Computed values

r2SCAN+rVV10 run on MgSc2Hf (R-3m), neutral Mg vacancy, supercell of 36 atoms finished: DOS within ~0.4 eV of EF = 1.198 states/eV per atom
DFT (PBEsol) run on Y2PdGa (P21/m), Zn-on-Pd substitution, site fraction 1/8 finished: DOS within ~0.4 eV of EF = 0.722 states/eV per atom
MS-B86bl run on ZrMoN2 (P-6m2), neutral Mo self-interstitial, supercell of 32 atoms finished: DOS within ~0.4 eV of EF = 0.434 states/eV per atom
TASK run on ZrNi2Si3 (C2/m), Sb substituting for Si (5-fold site), 1 in 24 finished: DOS within ~0.4 eV of EF = 0.327 states/eV per atom
DFT-LDA run on Heusler TaCo2Al, W-on-Al substitution, site fraction 1/8 finished: DOS within ~0.4 eV of EF = 0.888 states/eV per atom, degree of spin polarisation around EF = -9.75 %, cell spin magnetic moment = 14.29 μ_B, highest spin moment of any atom = 0.953 μ_B
r2SCAN+D3(BJ)-ATM run on Pt3Ag5 (P4/mmm), neutral Ag vacancy (site 1 of 3), supercell of 32 atoms (remark: doubtful) finished: DOS within ~0.4 eV of EF = 0.702 states/eV per atom
DFT (PBEsol) run on Ni6SnSe2 (Cm), Ga-on-Sn substitution, site fraction 1/4 finished: DOS within ~0.4 eV of EF = 0.709 states/eV per atom
HSE06 hybrid DFT run on TiPd5Sb (P4/mmm), neutral Ti vacancy, supercell of 28 atoms finished: DOS within ~0.4 eV of EF = 0.241 states/eV per atom
rVV10 run on Hf3ZrS7Te (Pm) finished: DOS within ~0.4 eV of EF = 0.155 states/eV per atom
DFT (PBEsol) run on MnHgTe2 (R-3m), In substituting for Hg, 1 in 7 finished: DOS within ~0.4 eV of EF = 0.517 states/eV per atom, degree of spin polarisation around EF = 2.67 %, cell spin magnetic moment = 23.14 μ_B, highest spin moment of any atom = 3.402 μ_B
DFT (PBEsol) run on SrCaCu2Cl8 (I422) finished: DOS within ~0.4 eV of EF = 0.241 states/eV per atom, degree of spin polarisation around EF = -4.24 %, highest spin moment of any atom = 0.449 μ_B, E_mix (ref. SrCuCl4 and CaCuCl4, both I4/mcm) = 1.648 meV per atom
MVS run on TiW (I4/mmm), Hf-on-Ti substitution (14-fold site), site fraction 1/16 finished: DOS within ~0.4 eV of EF = 1.226 states/eV per atom
r2SCAN+D3(BJ) run on Ti3SiO (Cmcm), Br-on-O substitution, site fraction 1/6 finished: DOS within ~0.4 eV of EF = 0.490 states/eV per atom
SOGGA11 run on LiRaAgAs2 (I-4m2), Sb substituting for As, 1 in 10 finished: DOS within ~0.4 eV of EF = 0.244 states/eV per atom
HSE06 hybrid DFT run on YWO4 (Cmmm), neutral O vacancy (4-fold site), 24-atom cell finished: DOS within ~0.4 eV of EF = 0.010 states/eV per atom
r2SCAN+SOC run on YbCuSb (P63/mmc) (remark: doubtful) finished: DOS within ~0.4 eV of EF = 3.513 states/eV per atom